Calculated properties

crystal	space group	case	method	remark	result	experimental value
MnCo2Zn3	Cmmm	+0.5% biaxial strain in the (001) plane	r2SCAN meta-GGA	-	magnetization M 1.03 Bohr magnetons per atom	-
BiZnCsBr6	No. 163	-	PBEsol+D3(BJ)	doubtful: it includes the strain energy of another functional's geometry	E_f -1.39 eV per atom	-
Zn3Cd3S4Se2	No. 12	-	r2SCAN meta-GGA	-	V/N 19.5 Å³/atom	-
SnTaS3Se	No. 6	-	HSE06 hybrid DFT	-	density of states within about 0.2 eV of the Fermi energy 0.289 states/eV per atom	-
hexagonal GaMn3	-	-	HSE06 hybrid DFT	-	magnetization M 3.16 Bohr magnetons per atom	saturation moment per atom 0.015 μB (Ni3Sn type (D0_19), 0 K, from saturation magnetization)
SnMoSe4	No. 44	on the lattice of ZrSnSe4	rev-vdW-DF2	-	density of states within about 0.2 eV of the Fermi energy 0.406 states/eV per atom; spin polarization near the Fermi level 40.60 %; maximum spin magnetic moment on a single atom 1.285 μ_B	-
BiInKH	No. 156	-	RPA@r2SCAN	-	E_f -0.26 eV per atom	-
TiAl2	I41/amd	+3% biaxial strain in the (001) plane, other dimensions held	TPSS	-	calculated band gap Eg 0.00 eV	-